gas-phase reaction Co(SiH3)(CO)4 → Co(CO)4 + SiH3 | a collision-limit estimate on r²SCAN-D4//PBE0-D3(BJ) (remark: not checked against measurements) | log10 of an upper bound on the high-pressure rate constant in s⁻¹ (200 °C) -7.5 | log10 of an upper bound on the high-pressure rate constant in s⁻¹ (300 °C) -2.8 | log10 of an upper bound on the high-pressure rate constant in s⁻¹ (400 °C) 0.4
gas-phase reaction LaCl3(AsH3) → LaCl3 + AsH3 | a collision-limit estimate on ωB97M(2)//PBE0-D3(BJ) (remark: not checked against measurements) | log10 of an upper bound on the high-pressure rate constant in s⁻¹ (200 °C) 10.6 | log10 of an upper bound on the high-pressure rate constant in s⁻¹ (300 °C) 11.7 | log10 of an upper bound on the high-pressure rate constant in s⁻¹ (400 °C) 12.5
the gas-phase reaction [WF5]2 → 2 WF5 | a collision-limit estimate on ωB97M(2)//PBE0-D3(BJ) (remark: not checked against measurements; a ground state's spin is unsure) | log10 of an upper bound on the high-pressure rate constant in s⁻¹ (200 °C) 3.3 | log10 of an upper bound on the high-pressure rate constant in s⁻¹ (300 °C) 6.2 | log10 of an upper bound on the high-pressure rate constant in s⁻¹ (400 °C) 8.2
gas-phase reaction [Mg(NHMe)2]2 → 2 Mg(NHMe)2 | a collision-limit estimate on r²SCAN-D4//PBE0-D3(BJ) (remark: not checked against measurements) | log10 of an upper bound on the high-pressure rate constant in s⁻¹ (200 °C) -8.8 | log10 of an upper bound on the high-pressure rate constant in s⁻¹ (300 °C) -3.8 | log10 of an upper bound on the high-pressure rate constant in s⁻¹ (400 °C) -0.4
the gas-phase reaction [BiF3]2 → 2 BiF3 | a collision-limit estimate on CCSD(T)//PBE0-D3(BJ) (remark: not checked against measurements) | log10 of an upper bound on the high-pressure rate constant in s⁻¹ (200 °C) 8.9 | log10 of an upper bound on the high-pressure rate constant in s⁻¹ (300 °C) 10.5 | log10 of an upper bound on the high-pressure rate constant in s⁻¹ (400 °C) 11.6
gas-phase reaction Li(hfac) → Li + hfac, hfac: hexafluoroacetylacetonato | a collision-limit estimate on PBE0-D3(BJ) (remark: not checked against measurements) | log10 of an upper bound on the high-pressure rate constant in s⁻¹ (200 °C) -39.5 | log10 of an upper bound on the high-pressure rate constant in s⁻¹ (300 °C) -29.6 | log10 of an upper bound on the high-pressure rate constant in s⁻¹ (400 °C) -22.6
the gas-phase reaction Ir(C5Me5)(cod) → Ir(C5Me5) + cod, cod: 1,5-cyclooctadiene | a collision-limit estimate on ωB97M(2)//PBE0-D3(BJ) (remark: not checked against measurements) | log10 of an upper bound on the high-pressure rate constant in s⁻¹ (200 °C) -36.2 | log10 of an upper bound on the high-pressure rate constant in s⁻¹ (300 °C) -26.1 | log10 of an upper bound on the high-pressure rate constant in s⁻¹ (400 °C) -19.0
gas-phase reaction Cr(dmamp)3 → Cr(dmamp)2 + dmamp, dmamp: 1-dimethylamino-2-methyl-2-propoxo | a collision-limit estimate on ωB97M(2)//PBE0-D3(BJ) (remark: not checked against measurements) | log10 of an upper bound on the high-pressure rate constant in s⁻¹ (200 °C) -11.3 | log10 of an upper bound on the high-pressure rate constant in s⁻¹ (300 °C) -5.4 | log10 of an upper bound on the high-pressure rate constant in s⁻¹ (400 °C) -1.2